PBEsol predicts that Pb2ZrGeN4 [Cm] has a direction-averaged hole mass mh (harmonic mean) of 0.808 m_e.

PBE predicts that HfNiSi2 [Pmn21] (+0.75% uniaxial strain along [100]) has a volume per atom of 14.3 Å³ per atom.

PBEsol gives anatase hafnium oxide a lowest zone-center optical phonon frequency (negative if imaginary) of 115.5 cm⁻¹ and an orientationally averaged electronic relative permittivity εr,∞ of 4.140. In experiments on HfO2 (phase not stated), the electronic permittivity is 4 (from refractive index squared).

LDA predicts that Si2GeSn [P-4m2] (+1.5% biaxial strain in the (001) plane, other dimensions held) has a strain energy of 5.287 meV per atom and a direction-averaged in-plane stress σip (positive for tension) of 2.328 GPa.